Computed values

* amorphous In-Ga oxide (In:Ga = 1:1), Ga atom (neighbours O at 1.84, 2.00, 2.00 and 2.05 Å; H at 1.64 Å; nearest metal In at 3.29 Å; 1.64 Å from the defect) at an O vacancy with one H 3.3 Å away (charge -1; as H on metal; the missing O was bonded to 1 In and 2 Ga; the metals nearest to the vacant site are In at 1.5 Å, Ga at 1.7 Å, Ga at 2.7 Å, Ga at 3.5 Å and In at 3.7 Å): HSE06 ΔSCF on r²SCAN geometries (remark: not checked against measurements; a learned potential made the glass; metals trap two of the electrons, and in HSE06 such forms are almost never as stable as charge +1; without the cell's charged background, about 0.2 eV higher per unit of positive charge) core-level Ga 2p binding-energy shift (relative to its element's mean in the defect-free film) 0.11 eV
* amorphous ternary oxide containing gallium and zinc in a mole ratio of 1 to 1, Ga atom (neighbours O at 1.81, 1.81, 1.94 and 1.99 Å; nearest metal Zn at 2.95 Å), melt-quench model no. 4, without defects: HSE06 ΔSCF on r²SCAN geometries (remark: not checked against measurements; a learned potential made the glass) core-level Ga 2p binding-energy shift (relative to its element's mean in the defect-free film) 0.39 eV
* amorphous In-Ga oxide (In:Ga = 1:5), Ga atom (neighbours O at 1.89, 1.94, 1.97 and 2.04 Å; H at 1.58 Å; nearest metal Ga at 2.96 Å; 1.58 Å from the defect) at interstitial H (charge -1; as H on metal; nearest metals Ga at 1.6 Å, Ga at 1.9 Å, Ga at 2.6 Å, Ga at 2.9 Å and Ga at 3.0 Å): LAK ΔSCF on r²SCAN geometries (remark: not checked against measurements; a learned potential made the glass; usually not the lowest form at this charge; without the cell's charged background, about 0.2 eV higher per unit of positive charge) core-level Ga 2p binding-energy shift (relative to its element's mean in the defect-free film) 0.03 eV
* amorphous ternary oxide containing gallium and zinc in a mole ratio of 5 to 1, Ga atom (with a share of the trapped electrons; neighbours O at 1.92, 1.95 and 1.96 Å; nearest metal Zn at 2.43 Å; 3.13 Å from the defect) at interstitial H (charge -1; as a hydroxyl; nearest metals Ga at 2.3 Å, Ga at 2.4 Å, Ga at 2.6 Å, Zn at 2.7 Å and Ga at 3.1 Å): r²SCAN ΔSCF (remark: not checked against measurements; a learned potential made the glass; metals trap two of the electrons; without the cell's charged background, about 0.2 eV higher per unit of positive charge) core-level Ga 2p binding-energy shift (relative to its element's mean in the defect-free film) -0.57 eV
* amorphous mixed oxide of indium, gallium and zinc in the atomic proportions 1:1:2, Ga atom (neighbours O at 1.82, 1.83, 1.84 and 1.98 Å; nearest metal Ga at 2.78 Å; 1.79 Å from the defect) at an O vacancy (charge +2; the missing O was bonded to 1 In and 2 Ga; nearest metals Ga at 1.8 Å, In at 2.4 Å, Ga at 2.7 Å, Ga at 3.2 Å and In at 3.6 Å): r²SCAN ΔSCF (remark: not checked against measurements; a learned potential made the glass; without the cell's charged background, about 0.2 eV higher per unit of positive charge) core-level Ga 2p binding-energy shift (relative to its element's mean in the defect-free film) 0.62 eV
* non-crystalline Ga2O3, Ga atom (with a share of the trapped electrons; neighbours O at 1.89, 1.98 and 2.02 Å; nearest metal Ga at 2.52 Å; 1.69 Å from the defect) at an O vacancy (charge 0; the missing O was bonded to 3 Ga; nearest metals Ga at 1.4 Å, Ga at 1.7 Å, Ga at 2.3 Å, Ga at 3.3 Å and Ga at 3.4 Å): r²SCAN ΔSCF (remark: not checked against measurements; a learned potential made the glass; includes a lasting rearrangement of the glass) core-level Ga 2p binding-energy shift (relative to its element's mean in the defect-free film) -0.66 eV
* amorphous mixed oxide of indium, gallium and zinc in the atomic proportions 3:1:1, Ga atom (neighbours O at 1.81, 1.83, 1.89 and 1.91 Å; nearest metal Ga at 2.63 Å; 2.86 Å from the defect) at an O vacancy (charge +2; the missing O was bonded to 2 In, 1 Ga and 1 Zn; nearest metals Zn at 2.3 Å, In at 2.5 Å, In at 2.7 Å, Ga at 2.9 Å and In at 3.1 Å): HSE06 ΔSCF on r²SCAN geometries (remark: not checked against measurements; a learned potential made the glass; without the cell's charged background, about 0.2 eV higher per unit of positive charge) core-level Ga 2p binding-energy shift (relative to its element's mean in the defect-free film) 0.22 eV
* amorphous mixed oxide of indium, gallium and zinc in the atomic proportions 1:4:1, Ga atom (neighbours O at 1.81, 1.84, 1.88 and 1.98 Å; nearest metal Zn at 2.82 Å; 2.61 Å from the defect) at interstitial H (charge +1; as a hydroxyl; nearest metals Ga at 2.5 Å, Ga at 2.6 Å, Ga at 2.6 Å, Ga at 3.1 Å and Ga at 3.2 Å): r²SCAN ΔSCF (remark: not checked against measurements; a learned potential made the glass; without the cell's charged background, about 0.2 eV higher per unit of positive charge) core-level Ga 2p binding-energy shift (relative to its element's mean in the defect-free film) 0.48 eV
* amorphous mixed oxide of indium, gallium and zinc in the atomic proportions 3:1:2, metal with a share of the trapped electrons at an O vacancy holding one H (charge -1; with two electrons trapped on metals): r²SCAN ΔSCF (remark: not checked against measurements; a learned potential made the glass; without the cell's charged background, about 0.2 eV higher per unit of positive charge; most sites may ionize in a larger cell; some sites aren't minima in HSE06; most sites are probably less stable than at charge +1) core-level Ga 2p binding-energy shift (relative to its element's mean in the defect-free film, mean over 6 sites where that is Ga) -0.56 eV, core-level Ga 2p binding-energy shift (relative to its element's mean in the defect-free film, lowest of 6 sites where that is Ga) -0.80 eV, core-level Ga 2p binding-energy shift (relative to its element's mean in the defect-free film, highest of 6 sites where that is Ga) -0.35 eV
* amorphous Ga-Zn oxide (Ga:Zn = 1:2), Ga atom (neighbours O at 1.80, 1.83, 1.84 and 1.88 Å; nearest metal Ga at 3.05 Å), defect-free, quenched sample 3: HSE06 ΔSCF on r²SCAN geometries (remark: not checked against measurements; a learned potential made the glass) core-level Ga 2p binding-energy shift (relative to its element's mean in the defect-free film) 0.33 eV
* all-amorphous HfO2-on-InGaZn4O7 stack, Ga atom (bonded to 4 O at 1.83 to 1.94 Å; 2.8 Å from the defect's centre; 4.4 Å into the amorphous InGaZn4O7 from the interface) at an O vacancy (charge +2; 2.7 Å into the amorphous InGaZn4O7 from the interface) in a stack: HSE06 ΔSCF (remark: atoms' shifts narrowly missed their lab check; one small model of the interface; includes a wider rearrangement of the stack) core-level Ga 2p binding-energy shift (relative to the same atom without the defect) 0.29 eV
* non-crystalline InGaZnO4, Ga atom (neighbours O at 1.86, 1.87, 1.91 and 2.19 Å; H at 1.66 Å; nearest metal Zn at 3.03 Å; 1.66 Å from the defect) at an O vacancy holding one H (charge -1; as H on metal; the missing O was bonded to 2 In and 1 Zn; nearest metals In at 1.8 Å, In at 1.9 Å, Zn at 2.2 Å, Ga at 2.8 Å and Ga at 3.0 Å): r²SCAN ΔSCF (remark: not checked against measurements; a learned potential made the glass; the structure isn't a minimum in HSE06; it may ionize in a larger cell; metals trap two of the electrons, and in HSE06 such forms are almost never as stable as charge +1; without the cell's charged background, about 0.2 eV higher per unit of positive charge) core-level Ga 2p binding-energy shift (relative to its element's mean in the defect-free film) -0.08 eV
* amorphous In-Ga-Zn oxide (In:Ga:Zn = 1:3:6), Ga atom (neighbours O at 1.82, 1.82 and 1.88 Å; H at 1.62 Å; nearest metal Zn at 2.85 Å; 1.62 Å from the defect) at an O vacancy holding one H (charge +1; as H on metal; the missing O was bonded to 1 Ga and 3 Zn; nearest metals Ga at 1.7 Å, Zn at 2.0 Å, Zn at 2.1 Å, Zn at 2.6 Å and Zn at 3.4 Å): r²SCAN ΔSCF (remark: not checked against measurements; a learned potential made the glass; without the cell's charged background, about 0.2 eV higher per unit of positive charge) core-level Ga 2p binding-energy shift (relative to its element's mean in the defect-free film) 0.06 eV
* all-amorphous SiO2-on-InGaZnO4 stack, Ga atom (bonded to 4 O at 1.80 to 1.88 Å; bonded to the added O; 2.9 Å into the amorphous InGaZnO4 from the interface) at interstitial O (charge 0; 1.7 Å into the amorphous InGaZnO4 from the interface) in a stack: PBEsol ΔSCF on HSE06 geometries (remark: atoms' shifts narrowly missed their lab check; one small model of the interface) core-level Ga 2p binding-energy shift (relative to the same atom without the defect) -0.05 eV, initial-state part of the Ga 2p shift (relative to the same atom without the defect) -0.06 eV, final-state (screening) part of the Ga 2p shift (relative to the same atom without the defect) 0.01 eV
* amorphous ternary oxide containing indium and gallium in a mole ratio of 3 to 1, Ga atom (neighbours O at 1.89, 1.89, 1.92 and 2.00 Å; H at 1.81 Å; nearest metal In at 3.11 Å; 1.81 Å from the defect) at an O vacancy holding one H (charge +1; as H on metal; the missing O was bonded to 3 In and 1 Ga; nearest metals Ga at 2.0 Å, In at 2.1 Å, In at 2.2 Å, In at 2.4 Å and In at 3.6 Å): r²SCAN ΔSCF (remark: not checked against measurements; a learned potential made the glass; without the cell's charged background, about 0.2 eV higher per unit of positive charge) core-level Ga 2p binding-energy shift (relative to its element's mean in the defect-free film) 0.25 eV